We ran GGA-PBEsol on Al₂In₂N₂PAs (Cm) and found that its density of states within about 0.4 eV of the Fermi level is 0.145 states/eV per atom, its highest zone-centre vibration of the computed cell is 666.0 cm⁻¹ and its energy of mixing from In4N2PAs and Al4N2PAs in the Cm structure is 3.740 meV/atom.